| formula | case | theory | remark | result |
|---|---|---|---|---|
| the reaction Al(C2H5)(acac)* → Al(acac)* + C2H5* on Al/Cu-terminated θ-CuAl2(101) | acac: acetylacetonate | optB88-vdW//rev-vdW-DF2 | this method puts whole depositions too far uphill | energy change of the surface reaction, each species adsorbed on its own 0.83 eV |
| HCOOH(ad) → HCOO(ad) + H(ad) on Mo(110) with toluene precoverage 1.1 nm⁻² | periodic surface cell of 1.75 square nanometres | RPBE//rev-vdW-DF2 | not checked against measurements | energy change of the surface reaction, each species adsorbed on its own -1.14 eV |
| amorphous SiO2 with 4.1 OH per nm² | reaction O-H* + O-SnMe(NMe2)2* → (O)2SnMe(NMe2)* + HNMe2 (later ligand exchange; following O-H* + SnMe(NMe2)3 → O-SnMe(NMe2)2* + HNMe2; the grafted Sn is bonded to one O of the surface), 1.45 nm² cell | HSE06-D3(BJ)//r2SCAN+rVV10 with a CCSD(T) cluster correction | not checked against measurements; one patch of a glass that a learned potential made | ΔE_rxn (to separated products) 0.61 eV; reaction energy to the adsorbed products, before desorption -0.41 eV; ΔE for desorption of the volatile product 1.02 eV |
| SiH4* + Cl* -> SiH3* + HCl* step on the Si-terminated Mo5Si3(110) slab | - | r2SCAN+rVV10//rev-vdW-DF2 | not checked against measurements | energy change of the surface reaction, each species adsorbed on its own 1.32 eV |